DFT results

crystal	symmetry	case	theory	remark	result
ScVSi2S2	P4mm	Si(V)[0], 24-atom supercell	PBEsol	-	mean density of states in a window of roughly ±0.4 eV centred on E_F 0.321 states/eV per atom
Sn4S7Te	R3m	neutral S-on-Sn antisite (next to 5 S and 1 Te), 24-atom cell, from the pure elements	PW91	doubtful: it includes the strain energy of another functional's geometry	formation enthalpy 1.97 eV